Computed values

Calculations on the scandium indium gallium oxide ScIn2GaO6 [P-6m2, hexagonal] with PET-OMat-S (machine-learned potential) yield a mean atomic volume of 12.6 A^3/atom.
With mBEEF, we obtain for Sr3CaO4 [Pm-3m] (+0.5% uniaxial strain along [001]) a ΔE vs. the undeformed cell of 0.206 meV atom⁻¹ and a longitudinal stress in uniaxial tension (+) or compression (−) of 0.778 GPa.
With hybrid DFT (HSE06), we obtain for the Sr-Zn-Ag-Ga compound SrZn2AgGa [I4mm, tetragonal] a calculated band-gap energy of 0.00 eV.
Calculations on CdGaAsS [R3m] with GW (G₀W₀@r²SCAN) yield a calculated band-gap energy of 1.56 eV.